transition-state theory on RPBE//r²SCAN+rVV10 gives the etch step (*Si)SiCl3 + *Si-Cl → *Si-*Si + SiCl4(g), where the two that stay were already bonded before the step (SiCl4 leaving, with a neighbour's Cl; once the site has reacted with 2 HCl) on dimer-reconstructed Si(100)-(2×1) surface with each dimer atom capped by one Cl (1.18 nm² cell) (remark: r2SCAN+rVV10 missed its lab check on barriers; includes the strain of a crowded layer) a base-10 logarithm of the rate constant over the barrier, in s⁻¹, at 25 °C of 1.3, a base-10 logarithm of the rate constant over the barrier, in s⁻¹, at 250 °C of 6.6 and a base-10 logarithm of the rate constant over the barrier, in s⁻¹, at 600 °C of 9.4.
transition-state theory on rev-vdW-DF2//r²SCAN+rVV10 predicts that the reaction Si-H* + SiH2Cl2 → Si-SiH2Cl* + HCl (ligand exchange on a hydrogen-ended surface) on Si0.5Ge0.5(100)-(2×1):H surface (one H per dimer atom) (1.22 nm² cell) (remark: not checked against measurements; one random arrangement of the alloy) has a base-10 logarithm of the rate constant (s⁻¹) at 300 °C, with the adsorbed state as the initial state of -1.8 and a base-10 logarithm of the rate constant (s⁻¹) at 400 °C, with the adsorbed state as the initial state of 0.4.
transition-state theory on HSE06-D3(BJ)//r²SCAN+rVV10 gives the reaction O-AlMe2* + H2O + H2O → O-AlMe(OH)* + CH4 + H2O (co-reactant's ligand exchange; following O-H* + AlMe3 → O-AlMe2* + CH4; the grafted Al is bonded to one O and one OH of the surface) on α-cristobalite SiO2(101) with 4.9 single silanols per nm² (1.63 nm² cell) (remark: r2SCAN+rVV10 missed its lab check on barriers; other bonds change too) a base-10 logarithm of the rate constant (s⁻¹) at 100 °C, with the adsorbed state as the initial state of 5.4, a base-10 logarithm of the rate constant (s⁻¹) at 200 °C, with the adsorbed state as the initial state of 7.0, a base-10 logarithm of the rate constant (s⁻¹) at 300 °C, with the adsorbed state as the initial state of 8.0 and a base-10 logarithm of the rate constant (s⁻¹) at 400 °C, with the adsorbed state as the initial state of 8.7.